Calculated properties

Formula, Symmetry, Case, Theory, Theoretical band gap [eV]
InAsO4, I41/amd, -, HSE06, 3.8
SnZrSiGeO8, I-4m2, -, HSE06, 4.8
tetragonal perovskite NbSrO3, I4/mcm, "(100)-oriented surface, 8.5 Å film", HSE06, 0.0
Cu3SmBa2O6, P4/mmm, "(101)-oriented surface, 3.7 Å film", PBEsol, 0.0
CaBaAsF, -, "film, in (101) orientation,, about 8 Å thick (on the ordered crystal's own axes), with Pb for the outermost Ca", HSE06, 1.4
Ca3PBr2Cl, P4/mmm, -, r²SCAN, 2.0
ZnMg2Te3, Cc, "(010)-oriented surface, 6.7 Å film", LDA, 2.1
Fe5CoNi4, P4/m, "(101) surface, 8.9 Å film", r2SCAN+rVV10, 0.0
Co2YGe2, I4/mmm, -, HSE06, 0.0
CdPd3, Pm-3m, -, HSE06, 0.0
GaAlBaSe4, Ama2, -, DSH, 4.1
Ba, -, "film, in (0001) orientation,, about 14 Å thick, with Sr for the outermost Ba", HSE12, 0.0
ordered Ga0.4Al0.6, R-3m, "(10-11)-oriented surface, 10.0 Å film", PBEsol+D3(BJ), 0.0
MgS, Cm, -, PBEsol, 3.3
Co5Mn, P4/mmm, -, TASK, 0.0
ordered Al2Te0.5S2.5, Imm2, -, PBE0, 4.2